Sr2Pt3AgGe4 in C222 / hybrid DFT (HSE06) / average DOS within approximately ±0.4 eV of the Fermi level 0.356 states/eV per atom